First-principles data

beta-Si₃N₄, Cd_Si center, lowest formation energy configuration for each q; DFT-r2SCAN (remark: the spin is unsure; not checked against measurements); relaxation volume in charge state 0 15.3 Å^3